First-principles data

Within PBE+U, rutile-type vanadium(II) fluoride (+1% biaxial strain in the (001) plane) is found to have a mean electron mass of 0.54 electron masses. Within PW91, Hf2SnPb3O9 (P4/mmm) (remark: doubtful) is found to have a mean electron mass of 0.29 electron masses. HfSnS2Se2 (P3m1) (-4.5% biaxial strain in the (0001) plane) was studied in GLLB-SC, where its mean electron mass equals 0.42 electron masses. Within RPBE, LiSrGaP2 (I-4m2) is found to have a mean electron mass of 0.15 electron masses.